Simulation summary

## AlBN₂ in P3m1
GW (G₀W₀@PBE) results
computed minimum vertical band gap: 6.480 eV

## monoclinic CsH₂PO₄ in P2₁/m, biaxially strained by +0.75% in the (001) plane
HSE06@PBE results
computed minimum vertical band gap: 6.933 eV

## ScB₂N₃ in C2/m
HSE06 results
remark: doubtful: the cells may differ in a second way, such as a distortion that only some of them made, so their differences needn't come from the stated change
computed minimum vertical band gap: 2.843 eV

## WMoO6 in Amm2
HSE06@PBE results
computed minimum vertical band gap: 3.094 eV